DFT results

| Compound | Space group | Case | Method | Remark | Result |
|---|---|---|---|---|---|
| amorphous In-Zn-O with In:Zn = 1:2 | - | Zn atom (bonded to 4 O; 3.07 Å from the defect) at interstitial H (charge +1; as a hydroxyl; nearest metals Zn at 2.5 Å, Zn at 2.6 Å, Zn at 2.6 Å, Zn at 2.7 Å and Zn at 2.9 Å) | r2SCAN meta-GGA | such values missed their lab check; a learned potential made the glass | C_Q(⁶⁷Zn) 13.7 MHz; asymmetry parameter η of the electric field gradient tensor 0.55 |
| RuAl (ruthenium aluminide) | Pm-3m, #221 | vacancy-mediated migration of Ge, begun from Ge on an Ru site and an Ru vacancy, lowest pair configuration with Ge relocated to an Al site | optB86b-vdW on r²SCAN geometries | not checked against measurements; an upper bound; activation energies built on it missed their lab check | migration barrier in all three dimensions 2.26 eV; highest saddle-point energy for solute jumps, relative to the most stable solute–vacancy pair 1.62 eV |
| alpha-alumina | R-3c, #167 | Pt_Al center, total magnetic moment 2 μB for q = -1 and 1 μB for q = -2 | HISS | one charge is never the lowest (negative U); from an extrapolated curve; such barriers missed their lab check, and real ones can be far lower | height of the crossing point above the initial-state minimum in the configuration coordinate diagram, electron capture at q = -1 0.12 eV |
| the reaction Mo(CH2CHCH2)Cp(CO)2* → MoCp(CO)2* + CH2CHCH2* on Mo(321) precovered with 1.8 CH2CHCH2 per nm² | - | 1.67 nm² cell | harmonic transition-state theory on optB88-vdW//rev-vdW-DF2 | the same calculation in rev-vdW-DF2 missed its lab check on clean surfaces' barriers; the barrier may be far too high, as the path may not begin at the reactant's lowest pose; the layer rearranges into a higher form than its reference, and a lower one may exist; the search may have missed a lower arrangement of the layer; the saddle is mainly another motion than the bond's breaking; may be too fast, as any rise to the separated fragments isn't counted | log10 of the unblocked reaction probability per gas-surface encounter at 300 °C (no blocking by the layer) 0.0 |
| gas-phase oxidative addition Rh(MeCp) + SiH4 → RhH(MeCp)(SiH3) | - | - | ωB97X-D3(BJ) | a species has a lower isomer | Hirshfeld partial charge on Rh in the reaction product 0.24 e |
| wurtzite gallium nitride | P6_3mc, #186 | Cd_Ga–Cd_Ga center, charge -1, spin 1/2, about Cs symmetry, nucleus: Ga with 4 N at 1.92 to 1.96 Å, 5.04 Å from the atom with the most spin, mean of 2 alike | PBEsol on HSE06 geometries | the isotropic part lacks core polarization | ⁶⁹Ga isotropic hyperfine coupling -10.8 MHz; anisotropic part (A∥ − a_iso)/2 of the ⁶⁹Ga hyperfine interaction 1.17 MHz |
| AlN:O (P63mc, [O] = 3.0×10²¹ cm⁻³, 6.25% of N sites) | - | regularly spaced neutral dopants, constrained to the pristine r2SCAN cell, no SO coupling | r2SCAN meta-GGA | not checked against measurements | calculated host bandgap before doping 4.882 eV |
| the reaction Ni(iPr-dad)* → Ni* + iPr-dad* on Ni/Si-terminated NiSi(111) | - | iPr-dad: 1,4-diisopropyl-1,4-diazabutadiene | harmonic transition-state theory on RPBE//rev-vdW-DF2 | the surface itself rearranges; the saddle has no imaginary mode on a rigid slab | log10(k_rev/s⁻¹) at 300 °C, per site at unit coverages 0.3 |
| amorphous In-Ga-O with In:Ga = 1:5 | - | Ga atom (bonded to 5 O at 1.88 to 2.08 Å), pristine, quenched model 8 | LAK on r²SCAN geometries | such values missed their lab check; a learned potential made the glass | NQCC C_Q for Ga-71 -13.3 MHz |
| otherwise clean GaP(001)-2×4 with mixed dimers | - | reaction AsH3(g) + CH3* → AsH2* + CH4(g) (exchange with a surface group; the molecule's H atom bonds to the surface group's C atom, and the rest of the molecule stays on the surface) at a surface Ga atom, a neighbouring P bears H, 2.36 nm² cell | transition-state theory on ωB97M-V//r²SCAN+rVV10 | not checked against measurements; the barrier may be largely the molecule's release from another site | log₁₀ of the rate of crossing the barrier from the gas, per free site, in s⁻¹, at p = 1 Torr and T = 400 °C -9.4; log₁₀ of the rate of crossing the barrier from the gas, per free site, in s⁻¹, at p = 1 Torr and T = 550 °C -7.3; log₁₀ of the rate of crossing the barrier from the gas, per free site, in s⁻¹, at p = 1 Torr and T = 700 °C -5.8; log10 of the rate coefficient in s⁻¹ for crossing the barrier out of the adsorbed state at 400 °C -3.0; log10 of the rate coefficient in s⁻¹ for crossing the barrier out of the adsorbed state at 550 °C -0.4; log10 of the rate coefficient in s⁻¹ for crossing the barrier out of the adsorbed state at 700 °C 1.5 |
| first transition state in the aqueous oxidation of the Si-Si bond of Si(OH)2-Si on an edge of a ten-atom cage cut from silicon and capped with H, as on a (100) face (a cluster model of silicon) by H2O2 with NH3 | - | 3 further explicit waters, etchant at 1 mol/L, its parts already together, multistep oxidation; at this point: Si-O forms | ωB97M-V/SMD//B3LYP-D4 | - | bond order (Wiberg) of the Si–Si linkage to the departing fragment 0.83; charge of the central Si in Knizia's intrinsic atomic orbital scheme 1.17 e; charge of the departing Si atom in the intrinsic atomic orbital basis -0.06 e; bond order (Wiberg) of the nascent Si–O bond 0.19 |
| amorphous In-Ga-O with In:Ga = 3:1 | - | O atom (neighbours Ga at 1.85 Å (which has 4 O), In at 2.16 Å (5 O), In at 2.24 Å (3 O); 3.08 Å from the defect) at an O vacancy (charge 0; the missing O was bonded to 3 In; nearest metals In at 1.6 Å, In at 2.2 Å, In at 2.6 Å, In at 2.8 Å and Ga at 3.0 Å) | r²SCAN with a full core hole | such values missed their lab check; a learned potential made the glass | ΔE_onset (O K-edge XAS, relative to the same atom without the defect) -0.21 eV; O K-edge XAS centroid shift vs. the same atom in the defect-free structure -0.20 eV |
| amorphous oxide with a metal composition of In:Ga:Zn = 1:3:6 | - | Zn atom (bonded to 4 O at 1.92 to 2.04 Å), pristine, quenched model 8 | r²SCAN with semicore states | such values missed their lab check; a learned potential made the glass | C_Q(⁶⁷Zn) -18.2 MHz |
| InGaZnO4 (IGZO) | P2/m, #10 | Li_Zn–Sn_Ga center, cation-ordered cell, M = 1 μB at charge +1, M = 0 μB at charge 0 | DD-r²SCAN | such barriers missed their lab check, and real ones can be far lower | height of the crossing point above the initial-state minimum in the configuration coordinate diagram, electron capture at q = +1 0.65 eV |
| V2AlC | P63/mmc | Cd migration by the vacancy mechanism, on Al's site, paired with a vacancy of Al | r2SCAN meta-GGA | this method missed its lab check | activation energy of diffusion at a fixed vacancy concentration 0.81 eV |
| monoclinic hafnium oxide | - | N_O–Sr_Hf center, charge +3, on the O site with 3 Hf at 2.04 to 2.14 Å, atom: Sr with 8 O at 2.18 to 3.05 Å and 1 N at 2.71 Å, part of the defect | r²SCAN ΔSCF | such values missed their lab check, which had only other elements | Sr 3d binding energy minus that of strontium substituting for hafnium in charge state -2 3.15 eV; initial-state component of the Sr 3d XPS chemical shift, referenced to strontium substituting for hafnium in the -2 charge state 3.16 eV; final-state contribution to the Sr 3d core-level shift relative to Sr on the Hf site in charge state -2 -0.01 eV |
| amorphous In-Ga oxide (In:Ga = 1:2) | - | O atom (of a hydroxyl; neighbours In at 2.16 Å (which has 6 O), In at 2.20 Å (5 O), Ga at 2.26 Å (6 O); H at 0.989 Å; 0.99 Å from the defect) at interstitial H (charge +1; as a hydroxyl; nearest metals Ga at 2.3 Å, In at 2.5 Å, In at 2.5 Å, Ga at 2.7 Å and Ga at 2.9 Å), 1 eV broadening, energy scale calibrated to ZnO's measured peak | r²SCAN with half a core hole | such values missed their lab check; a learned potential made the glass | O K-edge onset energy (σ = 0.25 Mb) 533.32 eV; O K-edge absorption centroid position in the 528–548 eV window 540.05 eV; position of the 1st of 2 absorption peaks at the O K edge 534.8 eV; energy position of oxygen K-edge XANES peak 2 of 2 540.4 eV |
| the reaction AlCpI2* → AlI2* + (Cp)* on Al-terminated NiAl(100) | - | - | harmonic transition-state theory on r²SCAN+rVV10//rev-vdW-DF2 | the same calculation in rev-vdW-DF2 missed its lab check on barriers; an adsorbate's ring lies on the surface, and has nearly left its metal | 200 °C forward rate constant, log10(k/s⁻¹) 13.0; 300 °C forward rate constant, log10(k/s⁻¹) 13.1; 400 °C forward rate constant, log10(k/s⁻¹) 13.1 |
| α-cristobalite SiO2(101) with 4.9 single silanols per nm² | - | band of the C-C stretch of CH3 bonded to C (the lower in wavenumber of 2 such; one mode per cell) at the reacting site after the step O-HfCl3* + iPrOH → O-HfCl2(OiPr)* + HCl (earlier: HfCl4 binds at O-H and loses Cl as HCl), 1.6 nm² cell | rev-vdW-DF2 | such values missed their lab check in r2SCAN+rVV10; the product may have lower forms | vibrational frequency in the harmonic approximation 846 1/cm |
| Hf substituting for N in free-standing single-layer h-BN | - | - | HSE06 hybrid DFT | - | stable defect charge q (E_F = midgap) 0.00 e; most positive thermodynamically stable charge 1 e; minimum stable defect charge q_min -1 e |
| otherwise H-terminated Si(001)-2×1 | - | band of the symmetric Ge-H stretch of GeH3 bonded to Ge (one mode per cell) at the reacting site after the step Ge2H6(g) → Ge2H5* + H* (at the two atoms of one dimer (bare Ge and bare Ge)), 2.4 nm² per periodic cell | GGA-PBEsol | the product may have lower forms | vibrational frequency in the harmonic approximation 2047 1/cm |
| Ti in place of one Ru atom 4.4 Å below the Ru(10-11) surface | - | - | r²SCAN+rVV10 on rescaled rev-vdW-DF2 geometries | the same calculation in rev-vdW-DF2 missed its lab check on pure metals | formation energy of substitutional Ti on the Ru site (referenced to the elemental solids) -1.16 eV |
| CaF2 | Fm-3m | interstitial H, net spin 1 μB at charge 0 and 0 μB at charge -1 | HSE06 hybrid DFT | one charge is never the lowest (negative U) | total mass-weighted distortion ΔQ (0/-1) 2.78 amu^½ Å; largest single-atom relaxation between charge states 0 and -1 0.14 angstrom |
| Ge4SeS3 | P-1, #2 | Al_Ge center, ordered alloy, 3-fold S-coordinated 2i site, mean neighbor distance 2.44 Å, growth limit where the defect forms most readily, μ − μ(element) = -2.25 eV for Al and 0 eV for Ge | r²SCAN+rVV10 with HSE06 band edges | not checked against measurements | defect formation energy ΔH_D,q (q = +1, E_F = E_V) 1.06 eV; defect formation energy ΔH_D,q (q = 0, E_F = E_V) 1.74 eV; defect formation energy ΔH_D,q (q = -1, E_F = E_V) 2.58 eV; defect formation enthalpy with the Fermi energy at midgap 1.74 eV |